Task: estimate the WC result for the (100) facet of In2GaNAs2 (space group Imm2) (5.9 Å film).
Answer: ionization energy 4.8 eV

Task: estimate the r²SCAN+rVV10 result for a two-dimensional structure of InTaS2Se2 (space group Pm) (2 layers) (remark: doubtful).
Answer: ionization energy 5.9 eV

In the lab, GaSb (F-43m) shows an ionisation energy of 4.8 eV (photoemission threshold).
Q: What does PBE give for the (10-10) facet of wurtzite GaSb (11.4 Å film)?
A: The ionization energy is 4.5 eV.

Task: estimate the PBEsol result for a (001)-oriented film of TiO2 (about 9 Å thick).
Answer: ionization energy 6.7 eV

Task: estimate the revTPSS result for a two-dimensional structure of MoSSe (remark: doubtful).
Answer: ionization energy 5.3 eV

Q: What does LDA give for a (110)-oriented film of InAs (about 11 Å thick, with Sb for the outermost As)?
A: The ionization energy is 4.6 eV.

Task: estimate the r²SCAN+D3(BJ) result for a sheet of AgBiPCl (space group R3m) (1 layer) (remark: doubtful).
Answer: ionization energy 4.0 eV

Task: estimate the PBE result for the (110) facet of ScYN2 (space group P4/mmm) (9.4 Å film).
Answer: ionization energy 3.1 eV

Q: What does PBEsol give for the (11-20) surface of CdHgTe2 (space group P3m1) (6.9 Å film)?
A: The ionization energy is 5.3 eV.

Q: What does PBE give for the (100) surface of HfTiO4 (space group P-421m) (9.4 Å film)?
A: The ionization energy is 7.5 eV.

Q: What does PBEsol+D3 give for the (110) facet of cubic BP (9.6 Å film)?
A: The ionization energy is 5.6 eV.

Task: estimate the RPBE result for the (101) facet of ordered Sc0.5Al0.5N (space group I4_1/amd) (7.7 Å film).
Answer: ionization energy 3.2 eV